r2SCAN+U predicts that cubic PbVO3 (Pm-3m) has a reflection dip wavelength λ$_{dip}$ of 400 nm and a reflectance R(λ$_{dip}$) of 18 %. r²SCAN gives ThV2Al20 (Fd-3m) a reflection dip wavelength λ$_{dip}$ of 430 nm and a reflectance R(λ$_{dip}$) of 60 %. r2SCAN+rVV10 gives ScLa$_{3}$Sb$_{2}$ (Immm, #71) a reflection dip wavelength λ$_{dip}$ of 580 nm and a reflectance R(λ$_{dip}$) of 36 %. r²SCAN predicts that Ga$_{2}$Au$_{4}$MgY (R$\bar{3}$m, #166) has a reflection dip wavelength λ$_{dip}$ of 450 nm and a reflectance R(λ$_{dip}$) of 54 %. r²SCAN gives InZnSr (P$\bar{6}$m2, #187) a reflection dip wavelength λ$_{dip}$ of 430 nm and a reflectance R(λ$_{dip}$) of 34 %. r²SCAN predicts that ScCo2SiB (I4mm) has a reflection dip wavelength λ$_{dip}$ of 450 nm and a reflectance R(λ$_{dip}$) of 40 %. r²SCAN gives Al$_{2}$Cu$_{4}$MnTi (P4/mmm, #123) a reflection dip wavelength λ$_{dip}$ of 530 nm and a reflectance R(λ$_{dip}$) of 45 %. r²SCAN predicts that Y$_{2}$C (P6$_{3}$/mmc, #194) has a reflection dip wavelength λ$_{dip}$ of 400 nm and a reflectance R(λ$_{dip}$) of 32 %. r²SCAN predicts that GaCaN (P4/nmm, #129) has a reflection dip wavelength λ$_{dip}$ of 410 nm and a reflectance R(λ$_{dip}$) of 22 %. r²SCAN gives Ga$_{3}$Zn$_{2}$ (P$\bar{3}$m1, #164) a reflection dip wavelength λ$_{dip}$ of 720 nm and a reflectance R(λ$_{dip}$) of 83 %. r²SCAN gives Ag$_{2}$Lu (I4/mmm, #139) a reflection dip wavelength λ$_{dip}$ of 580 nm and a reflectance R(λ$_{dip}$) of 43 %. r²SCAN gives InZr$_{4}$Mg (Cmmm, #65) a reflection dip wavelength λ$_{dip}$ of 400 nm and a reflectance R(λ$_{dip}$) of 48 %. r²SCAN gives IrTcCeSi$_{2}$ (I$\bar{4}$m2, #119) a reflection dip wavelength λ$_{dip}$ of 660 nm and a reflectance R(λ$_{dip}$) of 46 %. r²SCAN gives Rh$_{6}$Ca$_{2}$B (Fm$\bar{3}$m, #225) a reflection dip wavelength λ$_{dip}$ of 520 nm and a reflectance R(λ$_{dip}$) of 62 %. r2SCAN+U predicts that NbFe$_{2}$Sr$_{3}$O$_{9}$ (P$\bar{3}$m1, #164) has a reflection dip wavelength λ$_{dip}$ of 680 nm and a reflectance R(λ$_{dip}$) of 12 %. r²SCAN predicts that CuRh$_{3}$La$_{2}$As$_{4}$ (P$\bar{4}$m2, #115) has a reflection dip wavelength λ$_{dip}$ of 570 nm and a reflectance R(λ$_{dip}$) of 36 %. r²SCAN gives Ta4Ir5In (Pmmm) a reflection dip wavelength λ$_{dip}$ of 740 nm and a reflectance R(λ$_{dip}$) of 45 %. r²SCAN gives Rh$_{2}$CoSc$_{3}$ (P4/mmm, #123) a reflection dip wavelength λ$_{dip}$ of 430 nm and a reflectance R(λ$_{dip}$) of 38 %. r2SCAN+U gives BaW$_{16}$O$_{56}$P$_{4}$ (C2/m, #12) a reflection dip wavelength λ$_{dip}$ of 560 nm and a reflectance R(λ$_{dip}$) of 4 %. r²SCAN gives ZnSi2P3 (Imm2) a reflection dip wavelength λ$_{dip}$ of 600 nm and a reflectance R(λ$_{dip}$) of 28 %. r²SCAN predicts that Zn$_{7}$Ni (Fm$\bar{3}$m, #225) has a reflection dip wavelength λ$_{dip}$ of 490 nm and a reflectance R(λ$_{dip}$) of 59 %. r²SCAN predicts that Sc$_{6}$BSe$_{5}$ (C2/m, #12) has a reflection dip wavelength λ$_{dip}$ of 420 nm and a reflectance R(λ$_{dip}$) of 23 %. r²SCAN predicts that BaAuAl (P213) has a reflection dip wavelength λ$_{dip}$ of 580 nm and a reflectance R(λ$_{dip}$) of 50 %. r²SCAN predicts that Pt$_{6}$TaMg$_{5}$ (Cmmm, #65) has a reflection dip wavelength λ$_{dip}$ of 720 nm and a reflectance R(λ$_{dip}$) of 58 %.